We ran DFT (r2SCAN) on Cu2SO4 (C2/c, #15) and found that its highest polar longitudinal frequency is 1145 cm-1.

When Tl4V2O7 (P-3m1, #164) is calculated with DFT (r2SCAN), the highest polar longitudinal frequency is 902 cm-1.

We ran r²SCAN and r²SCAN+rVV10 on Ti2Se9 (P-1, #2) and found that its highest polar longitudinal frequency is 339 cm-1.

When MgAl2Se4 (I-42m) is calculated with r²SCAN and r²SCAN+rVV10, the highest polar longitudinal frequency is 439 cm-1.